First-principles data

LuBiO$_{4}$ in P2$_{1}$/c by r²SCAN → electron effective mass 0.33 m0
CaNiO in P4$_{2}$/mmc, in the CaNiN lattice by PBEsol+DMFT → largest long-lived d-shell local moment in the paramagnetic state 0.000 μB, maximum equal-time d-shell moment 0.852 μB
MgNi$_{8}$ in I4/mmm, AFM, alternating (001) planes by GGA-PBEsol → net magnetic moment μ 0.00 μB/atom
Fe$_{2}$PtAu$_{3}$Ir$_{2}$ in Pmmm, (010) biaxial strain, ε = -1.6% by PBEsol+DMFT → largest long-lived d-shell local moment in the paramagnetic state 2.761 μB, maximum equal-time d-shell moment 2.928 μB
La$_{2}$Pt$_{4}$InPb$_{3}$ in P-4m2, in the La$_{2}$Pt$_{4}$InSn$_{3}$ lattice by GGA-PBEsol (remark: doubtful) → average DOS within approximately ±0.2 eV of the Fermi level 0.535 states/eV per atom
Ag$_{2}$SiTe$_{3}$ in Imm2, +1.5% strain along the [100] axis, no transverse cell relaxation by r²SCAN → computed band-gap energy 0.00 eV
Pt7Pd in Fm-3m, at 3 GPa by r²SCAN → lattice parameter a 7.846 Å, D$_{calc}$ 20.24 g cm⁻³, avg. NN distance r$_{NN}$ 2.774 Å, minimum first-shell coordination distance d$_{min}$ of Pd 2.774 Å, longest center-to-vertex distance in the Pd coordination polyhedron 2.774 Å, volume change -1.109 %
NaBaCdSb in P4/nmm by GGA-PBEsol → heat of formation -0.42 eV atom⁻¹
ZrNb$_{3}$AlN$_{5}$ in Imm2 by TM → average DOS within approximately ±0.2 eV of the Fermi level 0.418 states/eV per atom
Sc$_{3}$Au$_{2}$Ag in P4/mmm by r²SCAN → computed band-gap energy 0.00 eV
CdI2-type SiS2 in P-3m1, +2.25% shear strain between [0001] and [11-20] by r²SCAN (remark: doubtful) → hole conductivity effective mass (directional harmonic mean) 0.492 m0
AgRu in P4/mmm by GGA-PBEsol → mean atomic volume 14.9 Å³ per atom
Ga$_{3}$Al$_{3}$P$_{4}$N$_{2}$ in P3m1, (11-20) biaxial strain, ε = -1.2% by PBE0 → computed band-gap energy 1.38 eV
ZrSi$_{5}$CGe$_{5}$ in P3m1 by vdW-DF3-opt1 → average DOS within approximately ±0.4 eV of the Fermi level 0.459 states/eV per atom
PtAu$_{5}$ in C2/m by GGA-PBEsol → mean atomic volume 16.6 Å³ per atom
Ti$_{3}$NiS$_{6}$ in R-3, (0001) biaxial strain, ε = -0.8% by r²SCAN → (0001) out-of-plane strain 0.413 %
La2MnFe3As4 in P-4m2 by GGA-PBEsol (remark: not the ground state) → net magnetic moment μ 0.40 μB/atom
Zn$_{4}$Hg$_{3}$Se$_{3}$Te$_{4}$ in R3m, (0001) biaxial strain, ε = -1% by SG4 → strain energy E$_{s}$ 1.526 meV atom⁻¹, average in-plane normal stress (+ tensile, − compressive) -0.819 GPa
Y$_{2}$ZrIr$_{3}$ in P4/mmm, (001) biaxial strain, ε = -1% by PET-MAD-S 1.6 (machine-learned potential) → mean atomic volume 19.2 Å³ per atom
VPd$_{6}$In in P4/mmm, at p = 2.5 GPa by PBEsol+DMFT → largest long-lived d-shell local moment in the paramagnetic state 1.114 μB, maximum equal-time d-shell moment 2.176 μB, quasiparticle mass renormalisation 1.907
MnAuCu in I4mm by PET-OMat-S (machine-learned potential) → mean atomic volume 14.7 Å³ per atom
AuCu$_{2}$GaS$_{4}$ in I-42m, (001) biaxial strain, ε = -1% by r²SCAN → mean atomic volume 19.0 Å³ per atom
SbN9 in R-3, at 2 GPa by GW (G0W0 from HSE06) → computed lowest direct bandgap 4.858 eV, median optical transition energy 8.039 eV
SrCu$_{2}$SiS$_{4}$ in I-42m by PET-OMat-S (machine-learned potential) → mean atomic volume 20.1 Å³ per atom